crystal & symmetry & system & functional & mean atomic volume [Å^3/atom] \\
\hline
CIn4Cl6O & R3m & pressurized to 1 GPa & r²SCAN+D3(BJ) & 26.6 \\